Simulation summary

magnesium tetraboride(001) surface (space group No. 62), 7.4 Å slab / DFT (LDA) (remark: doubtful: it includes the strain energy of another functional's geometry) / surface energy 2.45 J/m^2
beta-lead dioxide(110) surface (space group No. 136), 14.1 Å slab / DFT-r2SCAN / E_vac − E_CBM 7.57 eV
Pt2NiCoFe2 (space group No. 38) / DFT-r2SCAN / net magnetic moment μ 1.59 μB/atom
δ-Al3Ni2 (space group P-3m1), Zn substituting for Ni, 1 in 12 / DFT-PBEsol / density of states within about 0.4 eV of the Fermi energy 0.259 states/eV per atom
PbCoRuO6(11-20) surface (space group No. 149), 7.6 Å slab / DFT-r2SCAN (remark: doubtful) / average nearest-neighbor distance 1.846 angstrom / distance between the top and bottom atomic planes of the slab 7.753 angstrom / shortest interatomic distance d_min 1.646 angstrom
Ga2B3P5 (space group No. 44), neutral B monovacancy (V_B) (site 2 of 2), relative to the pure elements, supercell of 30 atoms / r2SCAN+D3(BJ) / ΔE_f 3.33 eV
Pd2Sc2Ge(100) surface (space group No. 15), 8.5 Å slab / DFT-HSE06 / computed E_g 0.00 eV
VTiMnSe4 (space group No. 1), Ru incorporated on the Ti sublattice (Ru_Ti), substituted fraction x = 1/4 / DFT (LDA) (remark: doubtful: it includes the strain energy of another functional's geometry) / energy of substitution 2.46 eV